| Formula | Space group | Theory | Remark | Result |
|---|---|---|---|---|
| TeO2 | P2_12_12_1 | G0W0 with the Bethe-Salpeter equation (from r2SCAN) | - | energy of the lowest direct exciton by G0W0 and the Bethe-Salpeter equation 4.52 eV; calculated binding energy of the exciton that the optical gap counts 0.34 eV |
| YGaN2 | Pmc21 | G0W0 with the Wannier-Mott model (from r2SCAN) | with the binding by the Wannier-Mott model | energy of the lowest direct exciton by G0W0 and the Bethe-Salpeter equation 2.39 eV |
| Mg3ZnO4 | Pm-3m | G0W0 with the Bethe-Salpeter equation (from r2SCAN) | - | energy of the lowest direct exciton by G0W0 and the Bethe-Salpeter equation 6.11 eV; calculated binding energy of the exciton that the optical gap counts 0.32 eV |
| PbGeO3 | R-3 | G0W0 with the Bethe-Salpeter equation (from r2SCAN) | - | energy of the lowest direct exciton by G0W0 and the Bethe-Salpeter equation 4.42 eV; calculated binding energy of the exciton that the optical gap counts 0.51 eV |
| Ti3Ca2O8 | C2/m | G0W0 with the Bethe-Salpeter equation (from r2SCAN) | - | energy of the lowest direct exciton by G0W0 and the Bethe-Salpeter equation 4.27 eV; calculated binding energy of the exciton that the optical gap counts 0.85 eV |
| ZnCN2 | I-42d | G0W0 with the Bethe-Salpeter equation (from r2SCAN) | - | energy of the lowest direct exciton by G0W0 and the Bethe-Salpeter equation 5.28 eV; calculated binding energy of the exciton that the optical gap counts 0.78 eV |